First-principles data

With r2SCAN+U, we obtain for ZnCoGe2O6 (space group P2_1/c, no. 14) a ΔE_hull of 42 meV atom⁻¹ and a D_calc of 5.24 g cm⁻³. Calculations on Sc6Zn5In (space group Immm, no. 71) with r²SCAN (remark: metallic, and in good metals electrons carry most of the heat) yield a B/G of 1.67, a speed of sound (longitudinal) of 5.30 km s⁻¹, a shear sound velocity of 3.06 km s⁻¹, a Debye sound velocity vD of 3.39 km s⁻¹, a θ_Debye of 378 K and a κph,min of 0.89 W/m·K.